| Formula | Symmetry | Case | Theory | Remark | Shortest distance from Cl to the nearest Cl [Å] | Shortest distance from Cl to the nearest Si [Å] | Shortest distance from Cl to the nearest Ni [Å] | Shortest distance from Si to the nearest Si [Å] | Shortest distance from Si to the nearest Ni [Å] | Shortest distance from Ni to the nearest Ni [Å] |
|---|---|---|---|---|---|---|---|---|---|---|
| NiSi | Pnma | randomly placed Cl atoms on Si sites, 12.0 per 100 lattice sites, or 24% of the Si sites | DFT-PBEsol | a cell changed shape, which a film might not allow | 2.93 | 2.68 | 2.15 | 2.51 | 2.17 | 2.38 |